{"formula": "zinc-blende GaAs", "sg": "F-43m", "case": "interstitial B, charge -1", "xc": "GGA-PBEsol", "remark": "from a small supercell, whose images affect the defect strongly", "d(B–Ga) for the 3rd–4th nearest Ga atoms [Å]": 3.21, "k_stretch(B–Ga) for the 3rd–4th nearest Ga [eV/Å²]": 0.3}
{"formula": "a-In-Ga-O (cation ratio In:Ga = 2:1)", "case": "In atom (bonded to 6 O; 3.84 Å from the defect) at interstitial H (charge +1; as a hydroxyl; nearest metals Ga at 2.2 Å, Ga at 2.5 Å, In at 2.7 Å, In at 2.8 Å and Ga at 2.8 Å)", "xc": "HSE06 on r²SCAN geometries", "remark": "such values missed their lab check, which had only other elements; a learned potential made the glass", "quadrupole coupling constant C_Q of ¹¹⁵In [MHz]": 202}
{"formula": "wurtzite AlN", "case": "(Be_Al–Ti_Al) defect complex, charge -1, spin 1/2, about Cs symmetry, nucleus: N with 1 Be at 1.83 Å, 2 Al at 1.85 Å and 1 Ti at 1.91 Å, 1.91 Å from the atom with the most spin", "xc": "PBEsol on HSE06 geometries", "isotropic hyperfine parameter A_iso of ¹⁴N [MHz]": -2.70, "¹⁴N anisotropic hyperfine constant b (A∥ = a + 2b) [MHz]": 0.27, "¹⁴N NQCC [MHz]": -1.04, "spin density integrated over the atom's Voronoi cell [electrons]": -0.011}
{"formula": "a-In-Zn-O (cation ratio In:Zn = 5:1)", "case": "O atom (bonded to 3 In and 1 Zn at 1.92 to 2.22 Å), quenched sample no. 4, free of defects", "xc": "r2SCAN meta-GGA", "remark": "such values missed their lab check; a learned potential made the glass", "C_Q(¹⁷O) [MHz]": -2.03, "asymmetry parameter of the nuclear quadrupole interaction": 0.87}
{"formula": "Cl-modified Cu(110) (11.2 Cl nm⁻² added to the bare surface)", "case": "recoil ejection of Cu from the surface, one trajectory following a 4.862 eV push of Cu directly away from the surface along its normal, 3 Cu-Cu and 3 Cu-Cl bonds holding it, 0.84 Å beneath the uppermost atom, 0.72 nm² cell at 0 K", "xc": "r²SCAN molecular dynamics", "increase in potential energy at t = 155.77 fs [eV]": 3.51, "increase in potential energy at t = 200.43 fs [eV]": 3.70, "increase in potential energy at t = 262.94 fs [eV]": 3.87}
{"formula": "β-Ga2O3", "sg": "C2/m", "case": "Al on Ga's site next to Zn on Ga's site, charge 0, spin 1/2, on the Ga site with 4 O at a mean 1.84 Å and the Ga site with 6 O at a mean 2.00 Å, about C1 symmetry, nucleus: O with 1 Ga at 1.91 Å, 1 Al at 1.96 Å and 1 Zn at 2.03 Å, with the most spin", "xc": "HSE06 hybrid DFT", "¹⁷O A_iso [MHz]": -64.5, "¹⁷O anisotropic HFCC A_aniso (A∥ = A_iso + 2A_aniso) [MHz]": -114, "e²qQ/h for ¹⁷O [MHz]": -10.4, "nuclear quadrupole coupling asymmetry η": 0.33, "spin density integrated over the atom's Voronoi cell [electrons]": 0.731, "s-projected spin magnetization within the atom's PAW sphere [electrons]": 0.013}
{"formula": "reaction Ti(N(CH3)2)2* → Ti(CH3NCH2)(N(CH3)2)* + H* on Si/Ti-terminated Ti5Si3(0001)", "xc": "harmonic transition-state theory on r²SCAN+rVV10//rev-vdW-DF2", "remark": "the same calculation in rev-vdW-DF2 missed its lab check on barriers; run without spin, with rev-vdW-DF2's change with spin added; the program warned about an electronic state", "log₁₀ of the forward rate constant k_f (s⁻¹) at 200 °C": 13.0, "log₁₀ of the forward rate constant k_f (s⁻¹) at 300 °C": 13.1, "log₁₀ of the forward rate constant k_f (s⁻¹) at 400 °C": 13.1, "base-10 logarithm of the per-site reverse rate constant in s⁻¹ at 300 °C and unit coverages": -3.1}
{"formula": "bare Al(111)", "case": "W atom (in C6O5W; bonded to 6 C, and to Al of the surface) of reacted W(CO)6 (split into C6O5W (on Al) and O (on Al)), coverage 0.91 per nm²", "xc": "PBEsol ΔSCF on r²SCAN+rVV10 geometries", "remark": "its lab check passed, but had no case like this; its calibration, in a metal, may not carry over; other products may be lower; less sure for a transition metal in a compound", "W 4f7/2 BE (vs. E_F, one-point calibration to experiment) [eV]": 31.33}
{"formula": "cubic TiSrO3", "case": "Re_Sr center", "xc": "DD-RSH-CAM", "nearest-neighbour Re–O distance, charge state +1 [Å]": 1.93, "Re dopant offset from the lattice site at q = +1 [Å]": 1.12}
{"formula": "gaseous C7F8", "case": "name: octafluorotoluene", "xc": "binary-encounter-Bethe (BEB) theory on G0W0 levels//ωB97X-D3(BJ)", "remark": "this method missed its lab check", "maximum of the total ionization cross section σ_ion(E) for electron collisions [Å²]": 19.9}
{"formula": "Zn2SnO4 (P4122) containing 7.7×10²⁰ cm⁻³ substitutional Sb on Sn sites (6.25% site fraction)", "case": "neutral dopants in a periodic supercell, undoped r2SCAN lattice parameters, without SOC", "xc": "LAK on r²SCAN geometries", "remark": "not checked against measurements", "Fermi level relative to the conduction band minimum [eV]": 0.935}
{"formula": "AlN (wurtzite), Ca content 4.17% and Sn content 4.17% of cation sites", "case": "unstressed, one Al44Ca2Sn2N48 SQS, uniform polarity inversion across the flat-layer hexagonal state", "xc": "r²SCAN+rVV10", "V_TS per cation [Å3]": 20.38, "transition-state c/a ratio": 1.289, "calculated band gap (at the transition state) [eV]": 3.0}
{"formula": "an N dangling bond (backed by three Ga) with added F near the interface of SiO2 on the polar faces of GaN", "case": "1.0 Å into the GaN from interface 2, the N face, (000-1), of GaN against SiO2", "xc": "r2SCAN meta-GGA", "remark": "one site in one model; the site was built around H, so may be tight; a lower structure may be missing; the passivant doesn't stay bonded at the defect; the defect moves or rebonds away from this site; not checked against measurements", "passivation reaction energy relative to F2 molecules, with the Fermi level at GaN midgap (negative if exothermic) [eV]": -1.33, "passivation reaction energy (negative if exothermic) from HF, releasing 1/2 H2, Fermi level at mid-gap of GaN [eV]": 1.49}
{"formula": "AlP (F-43m) with Mg on 1.56% of the Al sites (3.8×10²⁰ cm⁻³)", "case": "periodic array of neutral dopants, at the undoped r2SCAN lattice, no spin-orbit coupling", "xc": "r2SCAN meta-GGA", "remark": "not checked against measurements", "doping-induced shift of the lowest sublevel of the split valence band edge [eV]": -0.217, "spectral weight of the lowest sublevel of the split valence band edge [%]": 15, "energy shift upon doping of the second-lowest component of the split valence band maximum [eV]": 0.067, "spectral weight of the second-lowest sublevel of the split valence band edge [%]": 84}
{"formula": "H-passivated Si(111) surface with one H bonded to each top-layer Si", "case": "band of the rock of CH3 bonded to Si (mixed with the antisymmetric Si-C stretch of CH3 bonded to Si; the lower in wavenumber of 2 such; 2 modes per cell) at the reacting site after the step Si-H* + SiMe3(NMe2) → Si-SiMe3* + HNMe2, cell area 1.2 nm²", "xc": "r²SCAN+rVV10", "remark": "the product may have lower forms", "assigned motion's contribution to the vibrational band [%]": 51}
{"formula": "cubic Y2O3", "sg": "Ia-3", "case": "interstitial H next to interstitial H, charge -1, spin 1/2, about C3 symmetry, nucleus: Y with 6 O at 2.25 to 2.34 Å, 4.44 Å from the atom with the most spin, mean of 3 alike", "xc": "HSE06 hybrid DFT", "remark": "this charge is never the stable one; the isotropic part lacks core polarization", "A_iso(⁸⁹Y) [MHz]": -1.70, "⁸⁹Y dipolar hyperfine coupling constant T (A∥ = A_iso + 2T) [MHz]": -0.22}
{"formula": "Si2N2O", "case": "recoiling Si atom, sinoite structure, axes c < b < a, bonded to 3 N and 1 O, 200-atom cell at 0 K, kicked about 3° off [001], 12° from pointing at a bonded neighbour, on a line that passes 0.2 Å from the Si atom 4.8 Å ahead, one trajectory after a recoil of 22.6 eV", "xc": "PBEsol on r²SCAN geometries", "remark": "not checked against measurements", "stored energy E_stored of the displacement damage after structural relaxation [eV]": 8.12}
{"formula": "(110) MgF2", "case": "ligand transfer F* + AlCl(CH3)2 → CH3* + AlFCl(CH3), which hands CH3 to a top Mg atom (originally bonded to 5 F), 1.58 nm² surface cell", "xc": "rev-vdW-DF2//r²SCAN+rVV10", "remark": "r2SCAN+rVV10 missed its lab check on barriers; a higher saddle may lie on the way; a lower path may exist; the barrier may be largely the molecule's release from another site; the saddle may be that of another motion", "reaction barrier with respect to the adsorbed reactant [eV]": 1.63, "transition-state energy vs. reactants at infinite separation [eV]": -0.06, "barrier for the reverse step, starting from the adsorbed products [eV]": 0.36}
{"formula": "amorphous In-Ga-Zn oxide (In:Ga:Zn = 5:1:6)", "case": "hydroxyl's H at interstitial H (charge +1)", "xc": "r2SCAN meta-GGA", "remark": "such values missed their lab check, which had only other elements; a learned potential made the glass; some sites aren't minima in HSE06; some sites include a lasting rearrangement of the glass", "absolute ²H quadrupole coupling constant C_Q, averaged over the 8 sites where the attached O is coordinated by 1 In and 2 Zn [MHz]": 0.230}
{"formula": "amorphous InGaZnO_x (In/Ga/Zn molar ratio 1/4/1)", "case": "O atom (bonded to 3 Ga; 3.75 Å from the defect) at interstitial H (charge -1; as H on metal; nearest metals Ga at 1.7 Å, Zn at 1.8 Å, Ga at 2.8 Å, Ga at 3.0 Å and Ga at 3.1 Å)", "xc": "LAK on r²SCAN geometries", "remark": "such values missed their lab check; a learned potential made the glass; usually not the lowest form at this charge", "C_Q(¹⁷O) [MHz]": 5.75}
{"formula": "InAlP2 (P-4m2) with Se on 1.56% of the P sites (3.4×10²⁰ cm⁻³)", "case": "ordered alloy, periodic array of neutral dopants, at the undoped r2SCAN lattice", "xc": "r2SCAN meta-GGA", "remark": "not checked against measurements", "SOC-induced change in E_F − E_CBM (undoped host, rigid-band approximation, same electron concentration) [eV]": 0.023}
{"formula": "reaction of MoO2Br2 with CH3SH to form MoO2(CH3S)Br and HBr in the gas phase", "xc": "ωB97X-D3(BJ)", "ΔS‡(298 K, 1 bar) relative to separated reactants on the singlet surface [J/(mol K)]": -164.2, "ΔZPE‡ (singlet, relative to separated reactants) [kJ mol⁻¹]": -5.6}
{"formula": "reaction ZrF4* + SiCl3* → ZrF3* + SiCl3F* on ZrSi2(021) with Si termination (axis convention c < a < b)", "xc": "harmonic transition-state theory on optB88-vdW//rev-vdW-DF2", "remark": "the same calculation in rev-vdW-DF2 missed its lab check on barriers; further bonds break past the saddle", "common logarithm of the rate constant of the forward reaction in s⁻¹ per site, at 200 °C and unit coverages": 1.2, "common logarithm of the rate constant of the forward reaction in s⁻¹ per site, at 300 °C and unit coverages": 3.3, "common logarithm of the rate constant of the forward reaction in s⁻¹ per site, at 400 °C and unit coverages": 4.8, "base-10 logarithm of the per-site reverse rate constant in s⁻¹ at 300 °C and unit coverages": 10.1}
{"formula": "a 3-atom Mn cluster on a free monolayer of MoS2, with one top S in 16 missing", "xc": "r²SCAN+rVV10", "remark": "this method missed its lab check; reactions weren't searched for, so a lower one may exist", "ΔE (surface-bond-breaking vs lowest-energy intact configuration) [eV]": -1.79}
{"formula": "barium-doped ZrO2 in the polar Pca2_1 phase, Ba on 6.25% of cation sites with compensating V_O on 3.12% of O sites", "case": "ε = +2% (biaxial), (111) film, Zr30Ba2O62 SQS supercell, uniform P reversal along the tetragonal-mediated path", "xc": "r²SCAN+rVV10", "remark": "not checked against measurements; the polar phase is strongly distorted; the tetragonal structure is distorted; the reversed state isn't stable", "barrier for reaching the tetragonal structure [meV per formula unit]": 16.1}
{"formula": "bare W(110)", "case": "C atom (bonded to H and 2 C, and to 2 W of the surface) of intact adsorbed RuCp2, coverage 0.88 per nm²", "xc": "r²SCAN+rVV10", "remark": "partly dissociated, with a bond stretched by over 18%", "bonded C–H distance [Å]": 1.09, "shortest C–C bond [Å]": 1.48, "longest C–C bond length [Å]": 1.57, "d_min(C_ads–W_surf) [Å]": 2.29, "longest C–W bond length to the surface [Å]": 2.38, "perpendicular height above the outermost heavy atom of the adsorbate-free substrate [Å]": 1.9}
{"formula": "Au", "sg": "#225", "case": "free-standing 0.71 nm thick (111) film, 3 atomic layers thick, top surface covered by an ordered fluorine overlayer at 6.8 atoms nm⁻², T = 300 K, current ∥ [10-1]", "xc": "r2SCAN meta-GGA", "remark": "not checked against measurements", "width-normalized ballistic conductance [G₀/nm]": 5.53, "Sharvin conductance per unit cross section G_Sh/A [×10¹⁵ S/m²]": 0.600, "(G_bal/A)/(G_bal/A)_bulk": 0.665, "fraction of bulk conductivity at the same constant scattering time": 0.478, "fraction of the adsorbate-free film's ballistic conductance along the same lattice direction": 0.620}
{"formula": "β-Si3N4(0001) with 6.0 NH2 and 6.0 NH per nm²", "case": "etch step (*N)SiF3 + HCl(g) + NH3(g) → *NH + NH3(g) + SiClF3(g) (HCl breaking the last Si-N back bond, with NH3 as the proton's relay; once the site has reacted with 2 HF), 1.50 nm² cell", "xc": "HSE06-D3(BJ)//r²SCAN+rVV10 with a ωB97M-V cluster correction", "remark": "not checked against measurements", "reaction energy from separated reactants to separated products [eV]": -0.09, "E(adsorbed products) − E(separated reactants) [eV]": -1.42, "energy cost of releasing both volatile products from the surface into the gas phase [eV]": 1.34}
{"formula": "a bilayer of PtSSe (Se-Pt-S from the bottom) on PtS2 in AbC BaC stacking", "case": "sites lettered from the bottom, anions in capitals, strained to a common lattice", "xc": "HSE06 on r²SCAN+rVV10 geometries", "remark": "not checked against measurements", "E_v(Γ) vs. top-surface vacuum level [eV]": -6.860, "contribution of layer 1 from the bottom to the valence band maximum [%]": 0.00, "contribution of layer 2 from the bottom to the valence band maximum [%]": 100, "E_C − E_vac (vacuum above, CBM at k = Γ + 0.50(M − Γ)) [eV]": -5.206, "contribution of layer 1 from the bottom to the conduction band minimum [%]": 83, "contribution of layer 2 from the bottom to the conduction band minimum [%]": 17}
{"formula": "hexagonal La2O3", "sg": "#164", "case": "(O_i–O_i) defect complex, charge -2, on the O site with 6 La at 2.73 Å, atom: O with 6 La at 2.50 to 2.62 Å and 8 O at 2.65 to 3.10 Å, part of the defect", "xc": "r²SCAN ΔSCF", "remark": "such values missed their lab check", "O 1s core-level shift with respect to the site-averaged pristine bulk value [eV]": -1.22, "initial-state term of ΔE_B(O 1s) (reference: mean over O sites in the perfect lattice) [eV]": -1.19, "ΔE_B(O 1s) due to final-state effects (vs. site-averaged O in the pristine host) [eV]": -0.03}
{"formula": "initially bare Mo(100), then modified (added F: 5.1 per nm²)", "case": "recoil ejection of Mo from the surface, kick along the outward normal to the Mo atom, which has 9 Mo-Mo and 1 Mo-F bonds to the surface and lies 1.48 Å below the highest atom, 0.79 nm² cell at 0 K", "xc": "r²SCAN+rVV10 on r²SCAN geometries", "remark": "the same calculation in r2SCAN missed its lab check on differences between elements' cohesive energies; r2SCAN probably overstates the slab's magnetism", "unrelaxed removal energy of neutral Mo (all atoms fixed) [eV]": 7.20}
{"formula": "thermal ALD of CoSi on Co/Si-terminated CoSi(100) from CoCp2, then SiHCl3, then H2", "case": "doses: 10 Pa for 2 s then 100 Pa for 10 s then 100 Pa for 10 s, with 5 s purges", "xc": "a mean-field microkinetic model on rev-vdW-DF2 (worse than guessing on published processes)", "remark": "this model missed its lab check; growth from the precursor alone may be false; the model has no sink for the precursor's carbon, so any that stays limits growth; some by-products' volatility is assumed; no growth of CoSi; that may be false, as this functional puts deposition too far uphill", "net Co gain per ALD cycle at a substrate temperature of 200 °C [atoms/nm²]": 0.00, "net Si gain per ALD cycle at a substrate temperature of 200 °C [atoms/nm²]": 0.00, "net Co gain per ALD cycle at a substrate temperature of 300 °C [atoms/nm²]": 0.10, "net Si gain per ALD cycle at a substrate temperature of 300 °C [atoms/nm²]": 0.10}